{"formula": "CaF2", "sg": "Pnma", "xc": "an optimally tuned hybrid (PBE-based)", "min. direct gap minus Eg (optimally tuned hybrid DFT) [eV]": 0.00, "tuned short-range exact-exchange admixture [%]": 43.9, "spread of the WF selected for tuning [Å²]": 0.64}
{"formula": "P-6m2 WN(10-10) on I41/amd ZrSiO4(110)", "xc": "r2SCAN+rVV10", "shortest distance across the interface [angstrom]": 1.83, "interfacial dipole [eV]": 0.296}
{"formula": "2D heterostructure SnO/PtSTe", "xc": "r2SCAN+rVV10 with HSE06 band edges", "conduction band offset Ec(SnO) − Ec(PtSTe) [eV]": 1.53}
{"formula": "R-3m YOF(0001)/I4₁/a CaZnF₄(112) stack", "xc": "r2SCAN+rVV10", "separation work [J m-2]": 1.24, "shortest distance across the interface [angstrom]": 1.99, "interfacial dipole [eV]": -0.0781}
{"formula": "Im-3m Na(110)/I4/mcm CuAl₂(110) stack", "xc": "r2SCAN+rVV10", "separation work [J m-2]": 1.23, "shortest distance across the interface [angstrom]": 2.79, "contact potential [eV]": -1.52}
{"formula": "baddeleyite (ZrO₂)", "xc": "r2SCAN+rVV10", "Wad on Al(111) (r²SCAN+rVV10) [J m-2]": 0.97, "interface energy with Al(111) (r2SCAN+rVV10) [J m-2]": 1.50, "ratio of work of adhesion to work of cohesion for the interface with Al(111) (DFT, r2SCAN+rVV10)": 0.442}
{"formula": "film of Ag(111) on SrO-terminated cubic perovskite-structured SrTiO₃(001)", "xc": "r2SCAN+rVV10", "remark": "this method failed a lab check: a work of adhesion's change between two substrates", "ideal work of separation (W_sep) [J m-2]": 0.670, "metal–substrate work of adhesion Wa (not exceeding 2σ_metal) [J m-2]": 0.670, "wetting angle θ [degrees]": 117}
{"formula": "Cmc2₁ Bi₂SiO₅(110)/Cmc2₁ ZrGeTe₄(010) stack", "xc": "r2SCAN+rVV10", "separation work [J m-2]": 0.259, "shortest distance across the interface [angstrom]": 2.69, "interfacial dipole [eV]": -0.446}